Simulation summary

Task: estimate the LAK on r2SCAN geometries result for an O atom (bonded to 1 Ga and 2 Zn; 3.37 Å from the defect) at interstitial H (charge -1; as a hydroxyl; nearest metals Ga at 2.5 Å, Ga at 2.7 Å, In at 2.7 Å, Ga at 3.3 Å and Zn at 3.3 Å) in amorphous InGaZnO4 of low density (5.24 g/cm³) (remark: such values missed their lab check; a learned potential made the glass; metals trap two of the electrons, and in HSE06 such forms are almost never as stable as charge +1; includes a lasting rearrangement of the glass).
Answer: quadrupole coupling C_Q of ¹⁷O 4.61 MHz